[r2SCAN+D3(BJ)] Mg2CdSnO4 (space group Pm), neutral O vacancy (next to 2 Cd, 1 Mg and 1 Sn), 32-atom cell, from the pure elements (remark: doubtful: it includes the strain energy of another functional's geometry): formation energy = 4.17 eV
[PBE+D3] Ga3PAsSb (space group P3m1), V(P) (q = 0), 24-atom cell, from the pure elements (remark: doubtful: it includes the strain energy of another functional's geometry): formation energy = 1.81 eV
[rev-vdW-DF2] W4SSe7 (space group Pm), V(Se) (q = 0) (site 3 of 7), 24-atom cell, from the pure elements (remark: doubtful: it includes the strain energy of another functional's geometry): formation energy = 2.96 eV
[GGA-PBE] TaW3Si8 (space group Fmmm), neutral W vacancy (site 1 of 2), 24-atom cell, from the pure elements: formation energy = 4.16 eV
[GGA-PBE] Pb2Ge5Si5 (space group P3m1), neutral H interstitial, 36-atom cell, from the pure elements (remark: doubtful: it includes the strain energy of another functional's geometry): formation energy = 0.85 eV
[GGA-PBE] NbMoSe4 (space group P-6m2), V(Nb) (q = 0), 24-atom cell, from the pure elements (remark: doubtful: it includes the strain energy of another functional's geometry): formation energy = 4.05 eV
[MACE-MPA-0 (machine-learned potential)] HfTiGe2O8 (space group Immm), V(Ge) (q = 0), 36-atom cell, from the pure elements: formation energy = 10.03 eV
[r2SCAN+SOC] TaMo (space group Cmmm), neutral Ta vacancy, 32-atom cell, Ta-rich (remark: doubtful: it includes the strain energy of another functional's geometry): formation energy = 3.55 eV
[GGA-PBE] BiSb7 (space group R3m), neutral Bi-on-Sb antisite (site 3 of 3), 32-atom cell, Sb-rich: formation energy = -0.02 eV
[PBE+D3] parascandolaite (KMgF3), V(Mg) (q = 0), 40-atom cell, from the pure elements (remark: doubtful: it includes the strain energy of another functional's geometry): formation energy = 12.74 eV
[r²SCAN] SnGe3SSe3 (space group R3m), V(Sn) (q = 0), 32-atom cell, from the pure elements: formation energy = 0.51 eV
[GGA-PBEsol] InGa4N5 (space group I-4), V(N) (q = 0) (next to 3 Ga and 1 In), 30-atom cell, from the pure elements: formation energy = 3.10 eV